DFT results

ωB97M-V/SMD//B3LYP-D4 run on aqueous cleavage of the Si-O bond of SiF3-OSO2OH (a cluster model of SiO2 in sulfuric acid) by HF with H3O⁺, 1 M pre-complexed etchant, +3 explicit H2O, associative route (remark: this method missed its lab check) finished: free energy ΔG of the reaction intermediate referenced to infinitely separated reactants (adduct, 25 °C) = -36.2 kJ mol⁻¹
LC-ωPBE-D3(BJ)/SMD//B3LYP-D4 run on aqueous cleavage of the Si-Cl bond of Si(SiH3)3-Cl (a cluster model of silicon after a halogen's etch) by HO2⁻ (keeping its O-O bond), 3 added explicit waters, c(etchant) = 1 mol/L, along the associative path (remark: this method missed its lab check) finished: free energy ΔG of the reaction intermediate referenced to infinitely separated reactants (adduct, 25 °C) = -50.5 kJ mol⁻¹
r²SCAN-D4/SMD//B3LYP-D4 run on Si-Br bond cleavage in Si(SiH3)3-Br (cluster model of halogen-etched Si) by aqueous HF2⁻, 1 M etchant, no further explicit water, associative path (remark: this method missed its lab check; with so few waters the separated reactants lie too high, so the etchant seems too reactive) finished: free energy ΔG of the reaction intermediate referenced to infinitely separated reactants (adduct, 25 °C) = -23.2 kJ mol⁻¹, Gibbs free energy change from the separated reactants to the product complex at 25 °C = -36.9 kJ mol⁻¹
PBE0-D3(BJ)/SMD//B3LYP-D4 run on the aqueous oxidation of the Ga-P bond of Ga(OH)2(H2O)-PH2 (a cluster model of GaP) by Cl2, 3 further explicit waters, etchant at 1 mol/L, multistep oxidation (remark: this method missed its lab check; includes the metal's uptake of water; the metal may hold too few waters) finished: Gibbs energy of the intermediate relative to the separated reactants (with the bond whole and no new group other than water on the metal after the oxidant has split, 25 °C) = -218.2 kJ/mol
ωB97M-V/C-PCM//B3LYP-D4 run on breaking of the Ga-As bond in a cluster model of GaAs, Ga(OH)2(H2O)-AsH2, on reaction with OH⁻ in the aqueous phase, 1 M etchant, +3 explicit H2O, hydrolytic cleavage (remark: this method missed its lab check; includes the metal's uptake of water; the metal may hold too few waters) finished: ΔG(INT) vs. separated reactants, bond cleaved and no new non-water ligand on the metal, 25 °C = 0.9 kJ mol⁻¹
PBE0-D3(BJ)/SMD//B3LYP-D4 run on Si-O bond-breaking step in wet etching of low-k SiCOH (modeled by the Si(CH3)(OH)2-OSiH3 cluster) by H3PO4 in water, 6 added explicit waters, c(etchant) = 1 mol/L, along the associative path (remark: this method missed its lab check; a structure keeps a stray imaginary mode) finished: free energy ΔG of the reaction intermediate referenced to infinitely separated reactants (adduct, 25 °C) = 70.2 kJ mol⁻¹